Computed values

| formula | symmetry | theory | remark | ΔE relative to 2H [meV/atom] |
|---|---|---|---|---|
| cubic tungsten sulfide WS2 | Pa-3 | PBE | doubtful: it includes the strain energy of another functional's geometry | 681.6 |